{"formula": "InGa2TeSe2", "case": "sheet, +3% uniaxial strain in its plane, at right angles to a shortest lattice vector, other dimensions held", "xc": "r²SCAN", "hole mass (harmonic mean over directions) [m_e]": 0.267, "energy relative to the unstrained cell [meV/atom]": 5.529, "uniaxial stress, positive in tension [N/m]": 1.789}
{"formula": "GeO4Pb2", "sg": "No. 139", "xc": "GGA-PBEsol", "remark": "doubtful", "hole mass (harmonic mean over directions) [m_e]": 0.762}
{"formula": "lanthanum tantalum sulfide (La3TaS7)", "sg": "No. 63", "xc": "GGA-PBEsol", "hole mass (harmonic mean over directions) [m_e]": 0.372}
{"formula": "cesium uranium oxide (Cs2UO4)", "sg": "No. 65", "xc": "AM05", "hole mass (harmonic mean over directions) [m_e]": 2.432}
{"formula": "Ruddlesden-Popper Ba2O4Zr", "sg": "No. 139", "case": "strained +1.5% in shear between [001] and [100]", "xc": "GGA-PBEsol", "remark": "doubtful", "hole mass (harmonic mean over directions) [m_e]": 1.517}
{"formula": "zinc tin oxide (ZnSnO3)", "sg": "No. 140", "xc": "r²SCAN", "remark": "doubtful", "hole mass (harmonic mean over directions) [m_e]": 1.909}
{"formula": "CuN2P", "sg": "No. 122", "case": "(100) in-plane biaxial strain of +1.6%, no out-of-plane cell relaxation", "xc": "GGA-PBEsol", "remark": "doubtful", "hole mass (harmonic mean over directions) [m_e]": 1.784}
{"formula": "C20H28Br2O4", "sg": "No. 14", "xc": "optB86b-vdW", "remark": "doubtful", "hole mass (harmonic mean over directions) [m_e]": 4.746}
{"formula": "scheelite-type O4VY", "sg": "No. 88", "xc": "OFR2", "hole mass (harmonic mean over directions) [m_e]": 2.254}
{"formula": "CFI3", "sg": "No. 62", "case": "lattice parameters set to CBr3F values", "xc": "rVV10", "remark": "doubtful", "hole mass (harmonic mean over directions) [m_e]": 0.673}
{"formula": "CoLiO6Si2", "sg": "No. 146", "xc": "GGA-PBEsol", "remark": "doubtful", "hole mass (harmonic mean over directions) [m_e]": 4.701}
{"formula": "ordered K2CuP0.5Sb0.5", "sg": "No. 38", "xc": "TASK", "remark": "doubtful", "hole mass (harmonic mean over directions) [m_e]": 2.335}
{"formula": "M'-type LuO4Ta", "case": "(100) in-plane biaxial strain of +2%", "xc": "r²SCAN", "hole mass (harmonic mean over directions) [m_e]": 1.454, "energy relative to the unstrained cell [meV/atom]": 6.590, "mean in-plane stress, positive in tension [GPa]": 4.108}
{"formula": "CClF3", "sg": "No. 36", "case": "at 3 GPa", "xc": "PBEsol+D3(BJ)", "remark": "doubtful", "hole mass (harmonic mean over directions) [m_e]": 3.066}
{"formula": "rubidium tantalum fluoride (RbTaF6)", "sg": "No. 166", "xc": "OFR2", "remark": "doubtful", "hole mass (harmonic mean over directions) [m_e]": 5.663}
{"formula": "intermetallic BaCaPb", "sg": "No. 129", "xc": "HSE", "remark": "doubtful", "hole mass (harmonic mean over directions) [m_e]": 0.467}
{"formula": "iridium nitride (IrN2)", "sg": "No. 14", "case": "uniaxially strained by +1% along [010], zero transverse strain", "xc": "GLLB-SC", "hole mass (harmonic mean over directions) [m_e]": 0.396}
{"formula": "rubidium calcium tin telluride (Rb2CaSnTe4)", "sg": "No. 121", "xc": "GGA-PBEsol", "remark": "doubtful", "hole mass (harmonic mean over directions) [m_e]": 0.858}
{"formula": "Cl2HY", "sg": "No. 194", "case": "+1% strain applied along the [1-100] axis", "xc": "r2SCAN+D3(BJ)", "hole mass (harmonic mean over directions) [m_e]": 2.055, "energy relative to the unstrained cell [meV/atom]": 0.650, "uniaxial stress, positive in tension [GPa]": 1.057}
{"formula": "Cl4Sb4Se3Te", "sg": "No. 156", "case": "(0001) in-plane biaxial strain of -2.4%, no out-of-plane cell relaxation", "xc": "rVV10", "hole mass (harmonic mean over directions) [m_e]": 0.483, "energy relative to the unstrained cell [meV/atom]": 8.928, "mean in-plane stress, positive in tension [GPa]": -2.143}
{"formula": "NaO2Sb", "sg": "No. 15", "xc": "GGA-PBEsol", "hole mass (harmonic mean over directions) [m_e]": 0.853, "shear modulus (Hill average) [GPa]": 23.31, "Young's modulus (Hill average) [GPa]": 58.70, "Poisson's ratio (Hill average)": 0.259, "longitudinal speed of sound in a polycrystal [km/s]": 3.841}
{"formula": "GeSc2Te4", "sg": "No. 119", "xc": "GAM", "remark": "doubtful", "hole mass (harmonic mean over directions) [m_e]": 0.531}
{"formula": "HfMnO9Pb3Ti", "sg": "No. 156", "xc": "r²SCAN", "hole mass (harmonic mean over directions) [m_e]": 0.480, "largest spin moment on one atom [μB]": 2.764}
{"formula": "C8H9NSe", "sg": "P-1", "case": "+1.5% biaxial strain in the (001) plane", "xc": "HSEsol", "remark": "doubtful", "hole mass (harmonic mean over directions) [m_e]": 1.414}
{"formula": "barium bismuth copper selenide (BaBiCuSe3)", "sg": "No. 63", "xc": "r²SCAN", "remark": "doubtful", "hole mass (harmonic mean over directions) [m_e]": 1.415}
{"formula": "calcium copper cadmium phosphide (Ca3Cu2Cd2P4)", "sg": "No. 164", "xc": "GGA-PBEsol", "remark": "doubtful: the gap is so narrow that the bands may be inverted", "hole mass (harmonic mean over directions) [m_e]": 0.160}
{"formula": "calcium bismuth oxide (CaBi2O6)", "sg": "No. 162", "case": "(10-10) in-plane biaxial strain of +1%", "xc": "HSE", "hole mass (harmonic mean over directions) [m_e]": 3.960, "energy relative to the unstrained cell [meV/atom]": 1.010, "mean in-plane stress, positive in tension [GPa]": 1.345}
{"formula": "FeSbTe", "sg": "No. 14", "case": "+2.25% strain applied along the [100] axis", "xc": "GGA-PBEsol", "hole mass (harmonic mean over directions) [m_e]": 0.625, "energy relative to the unstrained cell [meV/atom]": 6.023, "uniaxial stress, positive in tension [GPa]": 4.342}
{"formula": "CdZn3O4", "sg": "R-3m", "xc": "r2SCAN+D4", "remark": "doubtful", "hole mass (harmonic mean over directions) [m_e]": 0.786}
{"formula": "ordered Ge0.75Sn0.25Se0.25Te0.75", "sg": "No. 160", "xc": "r2SCAN-L", "hole mass (harmonic mean over directions) [m_e]": 0.218}
{"formula": "thallium tungsten oxide (Tl4WO5)", "sg": "No. 79", "xc": "mBJ", "remark": "doubtful", "hole mass (harmonic mean over directions) [m_e]": 0.949}
{"formula": "C9H8ClNO3", "sg": "No. 2", "case": "at 6 GPa", "xc": "rVV10", "remark": "doubtful: the cell isn't fully relaxed", "hole mass (harmonic mean over directions) [m_e]": 3.961}